Computed values

a free-standing (110) slab of monoclinic (P21/c) Hf0.5Zr0.5O2 with 8 cation layers (Hf and Zr ordered on alternate planes, each surface having 1 × (2 N in place of 3 O) per 38 Å²) was studied in r²SCAN+rVV10 (remark: not checked against measurements), where its avg. bond length (cation layer no. 7 from the higher-vacuum-level surface) equals 2.141 Å and its avg. bond length (cation layer no. 8 from the higher-vacuum-level surface) equals 2.053 Å. Within r²SCAN+rVV10, a substrate-free HfO2 film with a thickness of 10 cation layers, cut parallel to the (111) plane of the polar Pca21 crystal (polar axis along c, 4 H2O adsorbed on each surface and 1 H⁺ transferred from the positive to the negative surface per 45 Å² cell) (remark: not checked against measurements) is found to have an average nearest-neighbour bond length in cation plane 7 starting from the polarisation's positive face of 2.131 Å, an average nearest-neighbour bond length in cation plane 8 starting from the polarisation's positive face of 2.131 Å, an average nearest-neighbour bond length in cation plane 9 starting from the polarisation's positive face of 2.130 Å and an average nearest-neighbour bond length in cation plane 10 starting from the polarisation's positive face of 2.131 Å.